Q: What does r2SCAN give for Y2AuSi (yttrium gold silicide) (Amm2)?
A: The N(E_F) including spin-orbit coupling is 0.33 per eV per atom.

Task: estimate the r2SCAN result for Ba2ZrTaO6 (barium zirconium tantalum oxide) (Fm-3m).
Answer: N(E_F) including spin-orbit coupling 0.20 per eV per atom

Q: What does r2SCAN give for the Y-Ir-Pd-In compound Y2IrPd3In2 (P3m1)?
A: The N(E_F) including spin-orbit coupling is 0.53 per eV per atom.

Task: estimate the r2SCAN result for the Co-Pd-Au compound CoPd6Au (P4/mmm).
Answer: N(E_F) including spin-orbit coupling 1.00 per eV per atom

Q: What does r2SCAN give for the Au-In-Ga compound Au5In2Ga2 (C2/m)?
A: The N(E_F) including spin-orbit coupling is 0.36 per eV per atom.

Q: What does r2SCAN give for the Ni-Pt-Cu compound Ni3PtCu3 (P6_3/m)?
A: The N(E_F) including spin-orbit coupling is 0.80 per eV per atom and the SOC-corrected cohesive energy is 4.37 eV per atom.

Task: estimate the r2SCAN result for the Cu-Ag-Au-Al compound Cu2AgAu2Al2 (C2/m).
Answer: N(E_F) including spin-orbit coupling 0.25 per eV per atom

Task: estimate the r2SCAN result for the Sc-Cu-Au compound ScCu5Au6 (Cmmm).
Answer: N(E_F) including spin-orbit coupling 0.38 per eV per atom

Q: What does r2SCAN give for the In-Ga-Bi compound InGa3Bi (C2/m)?
A: The N(E_F) including spin-orbit coupling is 0.38 per eV per atom.

Q: What does r2SCAN give for CoAuSe2 (cobalt gold selenide) (R-3m)?
A: The N(E_F) including spin-orbit coupling is 0.08 per eV per atom.

Task: estimate the r2SCAN result for the Nb-W-Cr compound NbWCr2 (Fm-3m).
Answer: N(E_F) including spin-orbit coupling 0.57 per eV per atom and SOC-corrected cohesive energy 5.09 eV per atom

Q: What does r2SCAN give for Ti4AuSiC2 (P-6m2)?
A: The N(E_F) including spin-orbit coupling is 0.56 per eV per atom.

Q: What does r2SCAN give for the Co-Ni-Ir compound Co3Ni2Ir6 (P-1)?
A: The N(E_F) including spin-orbit coupling is 0.92 per eV per atom and the SOC-corrected cohesive energy is 5.55 eV per atom.

Q: What does r2SCAN give for the Co-Ru-Ir compound CoRu3Ir12 (P4/mmm)?
A: The N(E_F) including spin-orbit coupling is 0.81 per eV per atom and the SOC-corrected cohesive energy is 6.26 eV per atom.

Q: What does r2SCAN give for the Ta-Pd-Au compound TaPdAu4 (C2/m)?
A: The N(E_F) including spin-orbit coupling is 0.49 per eV per atom.

Task: estimate the r2SCAN result for Co2NiPt8 (C2/m).
Answer: N(E_F) including spin-orbit coupling 0.92 per eV per atom and SOC-corrected cohesive energy 5.09 eV per atom

Task: estimate the r2SCAN result for the Y-Ru-Sn compound Y4RuSn (C2/c).
Answer: N(E_F) including spin-orbit coupling 0.76 per eV per atom

Task: estimate the r2SCAN result for the Co-Rh-Pt compound Co3RhPt12 (P4/mmm).
Answer: N(E_F) including spin-orbit coupling 1.01 per eV per atom and SOC-corrected cohesive energy 5.15 eV per atom

Q: What does r2SCAN give for the Mn-Ga-Sn compound MnGaSn (I4/mmm)?
A: The N(E_F) including spin-orbit coupling is 0.45 per eV per atom.

Q: What does r2SCAN give for Ta2CrFe (Cmcm)?
A: The N(E_F) including spin-orbit coupling is 0.86 per eV per atom and the SOC-corrected cohesive energy is 5.70 eV per atom.

Q: What does r2SCAN give for the Zr-Pt-Au compound ZrPtAu (I4mm)?
A: The N(E_F) including spin-orbit coupling is 0.36 per eV per atom.

Q: What does r2SCAN+rVV10 give for Ba2Au2Bi (Immm)?
A: The N(E_F) including spin-orbit coupling is 0.38 per eV per atom.

Task: estimate the r2SCAN result for the Sc-Ni-Bi compound Sc3Ni8Bi (P3m1).
Answer: N(E_F) including spin-orbit coupling 0.68 per eV per atom

Q: What does r2SCAN give for PtCrO4 (platinum chromium oxide) (I4_1md)?
A: The N(E_F) including spin-orbit coupling is 0.32 per eV per atom and the SOC-corrected cohesive energy is 4.76 eV per atom.